Q: What does r2SCAN + T-matrix and Boltzmann transport give for magnesium at an interstitial site in Ge (germanium) (1E20 defects/cc, defect charge +2, free-carrier scattering off) (remark: this method missed its lab check on dopants that give free carriers)?
A: The mean phonon-defect scattering rate from the force-constant change alone (0.5 THz) is 0.0025 ns⁻¹, the mean phonon-defect scattering rate from the force-constant change alone (1 THz) is 0.051 ns⁻¹, the mean phonon-defect scattering rate from the force-constant change alone (1.5 THz) is 0.41 ns⁻¹, the mean phonon-defect scattering rate from the force-constant change alone (2 THz) is 9.6 ns⁻¹, the mean phonon-defect scattering rate from the force-constant change alone (3 THz) is 34 ns⁻¹ and the mean phonon-defect scattering rate from the force-constant change alone (4 THz) is 39 ns⁻¹.